DFT results

crystal  space group  system  functional  result
monoclinic copper gallium fluoride CuGa$_2$F$_7$  C2/c  -  an optimally tuned hybrid (PBE-based)  tuned short-range Hartree–Fock exchange fraction 41.2 %; spread Ω of the Wannier function used in the optimal tuning 1.06 Å²
orthorhombic TiOF  Pmn2$_1$  -  r²SCAN  E$_f$ -3.35 eV per atom
orthorhombic thallium mercury sulfide Tl$_2$HgS$_4$  Pnma  -  r2SCAN+rVV10  E$_f$ -0.13 eV per atom
BeSi6C6  C2/m  no spin  HSE  calculated energy gap 1.01 eV
monoclinic lithium tin sulfide Li$_6$Sn$_4$S$_5$  C2/m  -  r2SCAN+rVV10  E$_f$ -0.98 eV per atom
cubic lead cadmium sulfide Pb$_3$CdS$_4$  Pm-3m  -  r2SCAN+rVV10  magnetic moment per atom 0.00 μB per atom
tetragonal calcium lanthanum oxide CaLaO$_2$  I4$_1$/amd  -  r²SCAN  density 5.60 g/cm^3; E$_{compound}$ − E$_{competing}$ phases 122 meV/atom; N(E$_F$) 0.31 per eV per atom
zinc-blende ZnPo  -  -  Boltzmann transport with scattering in proportion to the density of states (r2SCAN's bands fitted to HSE06's, with spin-orbit coupling)  Seebeck coefficient α (no doping, 300 K, 1/τ ∝ DOS) -67 μV/K; Seebeck coefficient at 300 K and a hole concentration of 10²⁰ cm⁻³ (scattering rate proportional to the DOS) 39 μV/K